{"compound": "gaseous ScEt2(OH)⁺", "system": "doublet, cation of: diethyl(hydroxo)scandium", "method": "ωB97X-D3(BJ)", "shortest Sc–C bond length (central atom to ligand) [angstrom]": 2.097, "longest Sc–C distance from the central atom to a ligand [angstrom]": 2.510, "distance between Sc and O [angstrom]": 1.817, "C–Sc–C valence angle [°]": 118, "smallest C–Sc–O bond angle [°]": 115, "maximum C-Sc-O angle [°]": 122}